IrSi (Pnma), interstitial S, under 1 bar each of H2S and H2, if no compound forms by PBEsol on rescaled r2SCAN geometries (remark: not checked against measurements) → base-10 logarithm of the solid solubility of sulfur at 100 °C in atoms per matrix atom -44.2, base-10 logarithm of the solid solubility of sulfur at 400 °C in atoms per matrix atom -26.0, base-10 logarithm of the solid solubility of sulfur at 800 °C in atoms per matrix atom -17.4
WC (#187), interstitial sulfur atom, S takes a site of C and pushes that atom out, under 1 bar each of H2S and H2, if no compound forms by PBEsol on rescaled r2SCAN geometries (remark: not checked against measurements) → base-10 logarithm of the solid solubility of sulfur at 100 °C in atoms per matrix atom -81.6, base-10 logarithm of the solid solubility of sulfur at 400 °C in atoms per matrix atom -46.4, base-10 logarithm of the solid solubility of sulfur at 800 °C in atoms per matrix atom -29.9
Ta (#229), S trapped at a vacancy, vacancies in equilibrium, under 1 bar each of H2S and H2, if no compound forms by r2SCAN+rVV10 on rescaled r2SCAN geometries (remark: not checked against measurements; beyond the dilute limit, so only a formal value) → base-10 logarithm of the solid solubility of sulfur at 800 °C in atoms per matrix atom -1.6